Formula & Symmetry & experiment & Method & Result \\
\hline
CaScO(BO$_3$) & Pnma & - & DFT (r2SCAN) & calculated density 3.29 g/cm³; decomposition energy ΔE$_d$ (compound minus competing phases) -12 meV atom⁻¹; crystal binding energy relative to isolated atoms 6.74 eV/atom \\
ordered Ba$_{0.8}$Sr$_{0.2}$SnO$_3$ & P4/mmm & - & DFT (r2SCAN) & calculated density 7.00 g/cm³; decomposition energy ΔE$_d$ (compound minus competing phases) 7 meV atom⁻¹; crystal binding energy relative to isolated atoms 5.21 eV/atom \\
MoZn7 & Fm-3m & - & revTPSS & calculated density 8.22 g/cm³; D(E$_F$) 0.30 per eV per atom \\
FeIr5 & Cmmm & - & DFT (r2SCAN) & calculated density 20.22 g/cm³; decomposition energy ΔE$_d$ (compound minus competing phases) 22 meV atom⁻¹; crystal binding energy relative to isolated atoms 6.78 eV/atom; D(E$_F$) 0.77 per eV per atom \\
yttrium copper telluride (YCuTe$_2$) & P3m1 & - & r²SCAN+rVV10 & calculated density 6.10 g/cm³; decomposition energy ΔE$_d$ (compound minus competing phases) 29 meV atom⁻¹; crystal binding energy relative to isolated atoms 4.42 eV/atom \\
samarium magnesium selenide (Sm$_2$MgSe$_4$) & Fd$\bar{3}$m & - & r²SCAN+rVV10 & calculated density 5.24 g/cm³; decomposition energy ΔE$_d$ (compound minus competing phases) 64 meV atom⁻¹ \\
Al$_{72}$PO$_{72}$N$_{23}$ & P3m1 & - & DFT (r2SCAN) & calculated density 3.73 g/cm³; decomposition energy ΔE$_d$ (compound minus competing phases) 82 meV atom⁻¹; crystal binding energy relative to isolated atoms 6.17 eV/atom \\
hafnium zirconium nitride (Hf$_2$Zr$_3$N$_4$) & C2/m & - & r²SCAN+rVV10 & calculated density 9.65 g/cm³; decomposition energy ΔE$_d$ (compound minus competing phases) 40 meV atom⁻¹; crystal binding energy relative to isolated atoms 7.42 eV/atom; D(E$_F$) 0.38 per eV per atom \\
silver tin chloride (Ag$_2$SnCl$_6$) & R$\bar{3}$ & - & r²SCAN+rVV10 & calculated density 4.22 g/cm³; decomposition energy ΔE$_d$ (compound minus competing phases) -38 meV atom⁻¹; crystal binding energy relative to isolated atoms 2.96 eV/atom \\
ordered Sr$_{0.25}$Ca$_{0.75}$V$_3$O$_8$ & C2/m & - & hybrid DFT (HSE06) & calculated density 3.38 g/cm³; decomposition energy ΔE$_d$ (compound minus competing phases) 17 meV atom⁻¹ \\
Ho$_5$BTe$_4$ & I4 & - & DFT (r2SCAN) & calculated density 8.28 g/cm³; decomposition energy ΔE$_d$ (compound minus competing phases) 38 meV atom⁻¹; D(E$_F$) 0.39 per eV per atom \\
strontium copper selenide (SrCu$_3$Se$_3$) & R$\bar{3}$ & - & DFT (r2SCAN) & calculated density 5.64 g/cm³; decomposition energy ΔE$_d$ (compound minus competing phases) 54 meV atom⁻¹; crystal binding energy relative to isolated atoms 3.77 eV/atom; D(E$_F$) 0.57 per eV per atom \\
cesium molybdenum telluride (CsMo$_3$Te$_3$) & P6$_3$/m & - & r²SCAN+rVV10 & calculated density 6.52 g/cm³; decomposition energy ΔE$_d$ (compound minus competing phases) -47 meV atom⁻¹; crystal binding energy relative to isolated atoms 4.36 eV/atom \\
sodium aluminum arsenide (Na$_3$AlAs$_2$) & Ibam & density 2.8 g/cm³ (orthorhombic, calculated from lattice parameters, X-ray) & DFT (r2SCAN) & calculated density 2.82 g/cm³; decomposition energy ΔE$_d$ (compound minus competing phases) -42 meV atom⁻¹; crystal binding energy relative to isolated atoms 2.76 eV/atom \\
dysprosium hafnium nitride (DyHf$_4$N$_6$) & Cmcm & - & DFT (r2SCAN) & calculated density 11.71 g/cm³; decomposition energy ΔE$_d$ (compound minus competing phases) -56 meV atom⁻¹; D(E$_F$) 0.09 per eV per atom \\
celsian (BaAl$_2$Si$_2$O$_8$) & - & density 3.37 g/cm³ (celsian, from specific gravity) & DFT (r2SCAN) & calculated density 3.37 g/cm³; decomposition energy ΔE$_d$ (compound minus competing phases) -51 meV atom⁻¹; crystal binding energy relative to isolated atoms 6.45 eV/atom \\